At the transition-state theory on rev-vdW-DF2//r2SCAN+rVV10 level, the reaction Mo(C6H6)2 → C12H11Mo* + H* (by C-H scission) on Co (0001), bare (in-plane cell area 0.84 nm², pressure of the gas 10 Pa) (remark: this method missed its lab check on sticking probabilities; a higher saddle may lie on the way; crowded by its periodic images; the adsorbed molecule has a nearly broken bond) shows a Arrhenius activation energy of the reaction from the adsorbed state (250 °C) of 0.75 eV and a log10 of the rate constant of the reaction from the adsorbed state in s⁻¹ (250 °C) of 5.1.
At the HSE06 on r2SCAN+rVV10 geometries level, tetragonal HfO₂ (P42/nmc) whose cation sites are 6.25% Y and 3.12% Si and whose O sites are 1.56% vacant for charge compensation (0 GPa, Hf₂₉Y₂SiO₆₃ quasirandom supercell, single configuration) (remark: the same calculation in r2SCAN+rVV10 missed its lab check) shows an energy relative to the polar Pca21 phase of 5.6 meV per formula unit.
At the PBE0-D3(BJ)//ωB97X-D3(BJ) level, the gas-phase dissociative electron attachment e⁻ + SiHMeCl → SiHMe⁻ + Cl (remark: not checked against measurements) shows a thermochemical threshold energy at 0 K of 3.10 eV.
According to PBE0-D3(BJ), gaseous LaCp2(SiH3) has a dipole moment of 5.97 D, a HOMO energy of -5.58 eV, a computed HOMO-LUMO gap of 3.95 eV, a zero-point energy of 498.8 kJ/mol, a standard entropy at 298 K of 498 J/(mol K) and a harmonic wavenumber of the strongest infrared band of 2100 cm-1.